First-principles data

According to r2SCAN with half a core hole, an O atom (neighbours Zn at 1.92 Å (which has 4 O), In at 2.00 Å (4 O), In at 2.08 Å (5 O); 2.39 Å from the defect) at an O vacancy (charge +2; the missing O was bonded to 3 In; nearest metals In at 2.4 Å, In at 2.6 Å, In at 2.9 Å, Zn at 3.1 Å and In at 4.0 Å) in a-InGaZnO4 at a low density of 4.75 g/cm³ (1 eV broadening, energy scale calibrated to ZnO's measured peak) (remark: such values missed their lab check; a learned potential made the glass) has an O K-edge onset energy (σ = 0.25 Mb) of 530.80 eV, an E_centroid (O K-edge XAS, 528–548 eV) of 538.56 eV, an E_peak (O K-edge XAS, peak 1 of 2) of 535.6 eV and an O K-edge XAS peak position (peak 2 of 2) of 543.2 eV.